Calculated properties

[HISS] a Si vacancy near the interface of pseudomorphic Si0.75Ge0.25 on Si(001), 4.8 Å into the Si from interface 1, at a site bonded to 4 Si, Fermi level at the VBM of Si0.75Ge0.25, against Si (remark: one site in one model; not checked against measurements): formation energy (charge +2) = 4.73 eV, formation energy (charge +1) = 4.63 eV, formation energy (charge 0) = 4.82 eV, formation energy (charge -1) = 5.44 eV, formation energy (charge -2) = 6.37 eV
[HISS] an O vacancy near the interface of HfO2/SiO2 on Si(001), 2.2 Å into the amorphous SiO2 from interface 4, the lower (001) face of Si against SiO2, at a site bonded to 2 Si, Fermi level at the VBM of Si, against O2 molecules (remark: one site in one model; not checked against measurements): formation energy (charge +1) = 5.68 eV, formation energy (charge 0) = 5.52 eV
[r2SCAN] molecular O2 trapped interstitially in an amorphous In/Ga/Zn oxide, In:Ga:Zn = 5:1:6, EF at CBM, vs. O2(g), site bordering a void, molecular O2 with S = 1 for q = 0, one O without metal bonds, the other with O–In bond length 2.60 Å (remark: a learned potential made the glass; not checked against measurements, and a related check on crystals missed; without dispersion; one site in one model; in a larger cell the conduction band may take its electrons): formation energy (charge -2) = 0.37 eV
[r²SCAN+rVV10//rev-vdW-DF2] Ti(CH3)2Cl2 adsorbed on Al-terminated γ-TiAl(110) (remark: the same calculation in rev-vdW-DF2 missed its lab check; the slab's lower magnetic state isn't used): formation energy (against Ti(s), CH4(g), HCl(g) and H2(g)) = -3.58 eV
[rev-vdW-DF2] CCC adsorbed on Co/Si-terminated CoSi(100) (remark: this method missed its lab check): formation energy (against CH4(g) and H2(g)) = 5.83 eV
[DD-PBE0] oxygen interstitial defect in amorphous In-Ga-Zn oxide of metal composition In:Ga:Zn = 2:1:1, local structure when q = 0: peroxide unit, one O bound to Ga/In at 2.09/2.29 Å, the other to In/In at 2.18/2.19 Å, EC − EF = 0, energy referred to ½O2 (remark: a learned potential made the glass; not checked against measurements, and a related check on crystals missed; one site in one model): formation energy (charge 0) = 0.87 eV, formation energy (charge -2) = -1.49 eV
[r2SCAN] single N-for-O substitution in an amorphous oxide with cation composition In:Ga:Zn = 1:2:1, in place of an O atom that was bonded to Ga at 1.82 and 1.90 Å and In at 2.20 Å, Fermi level at the bottom of the conduction band, with 1/2 N2 and 1/2 O2 as references (remark: a learned potential made the glass; not checked against measurements, and a related check on crystals missed; a single hole may be bound too weakly; one site in one model): formation energy (charge 0) = 4.63 eV
[rev-vdW-DF2] CH2OH adsorbed on Si-terminated C54-TiSi2(111) (remark: this method missed its lab check): formation energy (against CH4(g), H2O(g) and H2(g)) = 1.15 eV
[optB88-vdW//rev-vdW-DF2] Ru(cyclo[CH2CHCHCHCHCH])(cymene) adsorbed on Ru(10-15), cymene: p-cymene (remark: the same calculation in rev-vdW-DF2 missed its lab check): formation energy (against Ru(s), CH4(g) and H2(g)) = 10.39 eV
[r2SCAN] Rh (rhodium) [Fm-3m], neutral single vacancy (remark: not checked against measurements): formation energy = 1.84 eV
[HSE06] fluorine interstitial in a-InGaZnO4, site occupied as fluoride at defect charge -1, F lying 1.88 Å from one Ga and 2.49 and 2.56 Å from two In cations, electron chemical potential at the CBM, ½F2 reference state (remark: a learned potential made the glass; not checked against measurements; one site in one model): formation energy (charge -1) = -2.82 eV
[r²SCAN+rVV10//rev-vdW-DF2] adsorbed CH3C(CH)OH on Ir(111) (remark: the same calculation in rev-vdW-DF2 missed its lab check; some starts fell apart, so it may be short-lived): formation energy (against CH4(g), H2O(g) and H2(g)) = 2.27 eV
[optB88-vdW//rev-vdW-DF2] CH2C(CH)CH2 adsorbed on Si-terminated t-MoSi2(112) (remark: the same calculation in rev-vdW-DF2 missed its lab check): formation energy (against CH4(g) and H2(g)) = 3.35 eV
[rev-vdW-DF2] BI2 adsorbed on Cu(111) (remark: this method missed its lab check; some starts fell apart, so it may be short-lived): formation energy (against HI(g), BH3(g) and H2(g)) = -2.28 eV
[DD-PBE0] single water molecule incorporated molecularly or as two hydroxyl groups in amorphous indium gallium zinc oxide (In:Ga:Zn = 2:1:3), at a site beside a void where it rests at charge 0 as two hydroxyls, with O bonded to Ga at 2.02 Å, In at 2.12 Å, and O bonded to Ga at 1.89 Å, Zn at 2.06 Å, In at 2.43 Å, Fermi level at the conduction band minimum, against water vapour (remark: a learned potential made the glass; not checked against measurements, and a related check on crystals missed; without dispersion; one site in one model): formation energy (charge 0) = -0.89 eV
[r²SCAN+rVV10//rev-vdW-DF2] adsorbed CHCHCHCCCHO on Mo(110) (remark: the same calculation in rev-vdW-DF2 missed its lab check): formation energy (against CH4(g), H2O(g) and H2(g)) = 4.79 eV
[rev-vdW-DF2] SiI2N(C(CH3)(NCH(CH3)2))(CH(CH3)2) adsorbate on CoSi2(111) with silicon termination (remark: this method missed its lab check): formation energy (against CH4(g), NH3(g), SiH4(g), HI(g) and H2(g)) = 2.87 eV
[r²SCAN+rVV10//rev-vdW-DF2] SiH2CH3* on mixed Ru/Si-terminated RuSi(110) (CsCl structure) (remark: the same calculation in rev-vdW-DF2 missed its lab check): formation energy (against CH4(g), SiH4(g) and H2(g)) = -1.26 eV
[RPBE//rev-vdW-DF2] CH2CHCC adsorbed on Al/Co-terminated CoAl(110) (remark: the same calculation in rev-vdW-DF2 missed its lab check): formation energy (against CH4(g) and H2(g)) = 5.86 eV
[rev-vdW-DF2] CH3C* on Hf/N-terminated HfN(100) (remark: this method missed its lab check; the program warned about an electronic state): formation energy (against CH4(g) and H2(g)) = 2.75 eV
[HSE06] interstitial O in amorphous In-Ga-Zn oxide (In:Ga:Zn = 1:3:2), at a site where it rests at charge 0 as a peroxide ion, with O bonded to Ga at 1.89 Å, In at 2.13 Å, and O bonded to Ga at 1.93 Å, In at 2.55 Å, Fermi level at the conduction band minimum, against ½O2 (remark: a learned potential made the glass; not checked against measurements, and a related check on crystals missed; one site in one model): formation energy (charge 0) = 1.10 eV, formation energy (charge -2) = -1.34 eV
[optB88-vdW//rev-vdW-DF2] CH3N(CH3)CHCH(CH3)O adsorbed on the Si-terminated NiSi2(111) surface (remark: the same calculation in rev-vdW-DF2 missed its lab check): formation energy (against CH4(g), H2O(g), NH3(g) and H2(g)) = 3.33 eV
[optB88-vdW//rev-vdW-DF2] CH2CH adsorbate on PtSi(011) with Si termination, indexed with axes b < a < c (remark: the same calculation in rev-vdW-DF2 missed its lab check): formation energy (against CH4(g) and H2(g)) = 1.55 eV
[optB88-vdW//rev-vdW-DF2] SiH2N(C(CH3)(NCH(CH3)2))(CH(CH3)2) adsorbed on Ni-terminated δ-Ni2Si(100) (axes b < a < c) (remark: the same calculation in rev-vdW-DF2 missed its lab check): formation energy (against CH4(g), NH3(g), SiH4(g) and H2(g)) = 3.63 eV
[HSE06] single N-for-O substitution in an amorphous oxide with cation composition In:Ga:Zn = 1:1:2, mean over 3 sites with 1 In + 1 Ga + 2 Zn around the defect's anion, Fermi level at the conduction band minimum, against ½N2 and ½O2 (remark: a learned potential made the glass; not checked against measurements, and a related check on crystals missed; a single hole may be bound too weakly): formation energy (charge 0) = 4.78 eV
[HSE06 (relaxed in HSE06)] interstitial O in amorphous In-Ga-Zn oxide (In:Ga:Zn = 3:2:1), at a site where it rests at charge 0 as a peroxide ion, with O bonded to Ga at 1.91 Å, In at 2.16 Å, and O bonded to Zn at 1.98 Å, Ga at 2.01 Å, Fermi level at the conduction band minimum, against ½O2 (remark: a learned potential made the glass; not checked against measurements, and a related check on crystals missed; one site in one model): formation energy (charge 0) = 0.81 eV, formation energy (charge -1) = 0.41 eV, formation energy (charge -2) = -1.01 eV
[r²SCAN+rVV10//rev-vdW-DF2] Ni(cyclo[CCHCHCHCH]) on the Ni(111) surface (remark: the same calculation in rev-vdW-DF2 missed its lab check): formation energy (against Ni(s), CH4(g) and H2(g)) = 6.47 eV
[RPBE//rev-vdW-DF2] SiH2Cl adsorbed on the Si-terminated Mo3Si(110) surface (remark: the same calculation in rev-vdW-DF2 missed its lab check): formation energy (against SiH4(g), HCl(g) and H2(g)) = -1.35 eV
[rev-vdW-DF2] SiF2I adsorbed on the Si-terminated NbSi2(10-12) surface (remark: this method missed its lab check; some starts fell apart, so it may be short-lived): formation energy (against HF(g), SiH4(g), HI(g) and H2(g)) = -4.23 eV
[HISS] an interstitial N2 molecule in amorphous In-Ga-Zn oxide (In:Ga:Zn = 10:1:1), at a site beside a void where it rests at charge 0 as an N2 molecule, with N bonded to no metal, and N bonded to no metal, Fermi level at the conduction band minimum, against N2 gas (remark: a learned potential made the glass; not checked against measurements; without dispersion; one site in one model): formation energy (charge 0) = 1.36 eV
[HSE06] single Cl-for-O substitution in an amorphous oxide with cation composition In:Ga:Zn = 1:1:4, in place of an O atom that was bonded to Zn at 1.91 and 1.92 Å and In at 2.08 Å, Fermi level at the bottom of the conduction band, with 1/2 Cl2 and 1/2 O2 as references (remark: a learned potential made the glass; not checked against measurements; one site in one model; includes a lasting rearrangement of the glass): formation energy (charge -1) = 2.11 eV
[DD-PBE0] fluorine incorporated in place of oxygen in an amorphous In-Ga-O network (In-to-Ga ratio of 1 to 5), in place of an O atom that was bonded to Ga at 1.87 and 1.89 Å and In at 2.13 Å, Fermi level at the bottom of the conduction band, with 1/2 F2 and 1/2 O2 as references (remark: a learned potential made the glass; not checked against measurements; one site in one model): formation energy (charge +1) = 0.23 eV, formation energy (charge -1) = 0.19 eV